Ti3NbLi4 (space group No. 229); PBEsol (remark: doubtful: the cell and its end members may not have kept one structure); ΔE_mix vs. Pm-3m NbLi and Pm-3m TiLi: -10.75 meV per atom